Simulation summary

| compound | space group | method | volume [Å³/atom] |
|---|---|---|---|
| TiPt5 | No. 65 | PET-MAD-S 1.6 (machine-learned potential) | 15.2 |
| Ba2Al | C2/m | PET-MAD-S 1.6 (machine-learned potential) | 48.5 |
| CrRuPt4 | No. 38 | GGA-PBEsol | 14.3 |
| SnIrPtO6 | No. 8 | r2SCAN+D3(BJ) | 12.2 |